DFT results

With PET-MAD-S 1.6 (machine-learned potential), we obtain for cubic Sr2Si in #225 a directionally averaged lattice thermal conductivity κL at 300 K of 6.752 W/(m·K) and a directionally averaged lattice thermal conductivity at 300 K without isotope scattering of 6.805 W/(m·K).
Calculations on rock-salt BaO in #225 with PBEsol yield a cell volume per atom of 20.9 Å³/atom.